DFT results

Crystal	Space group	Case	Theory	Remark	Result
rhombohedral Ba2LaRuO6	#148	Pt_Ru defect, 1 in 4	DFT (LDA)	not the ground state	calculated gap between filled and empty levels 0.000 eV
tetragonal TaRu2In	#123	Zn_In defect, 1 in 8	DFT-HSE06	-	calculated gap between filled and empty levels 0.000 eV
tetragonal Cs2PdH2	#139	V_H^0 defect, 25-atom cell	DFT-PBEsol	-	calculated gap between filled and empty levels 0.386 eV
rhombohedral AlN	#160	V_Al^0 defect (site 1 of 5), 70-atom cell	DD-RSH-CAM	-	calculated gap between filled and empty levels 2.202 eV; net spin moment of the cell 3 μB; largest spin moment on one atom 0.578 μB
pyrite-type PbO2	-	Nb_Pb defect, 1 in 16	r2SCAN-L	-	calculated gap between filled and empty levels 0.000 eV
Ba2HoTaO6	I4/m	-	OFR2	-	calculated gap between filled and empty levels 1.923 eV
AgTl2AsSe4	P1	Pb substituting for Ag, 1 in 4	DFT-HSE06	-	calculated gap between filled and empty levels 0.000 eV
GeSi7	R3m	In substituting for Si (site 12 of 14), 1 in 42	DFT-PBEsol	-	calculated gap between filled and empty levels 0.000 eV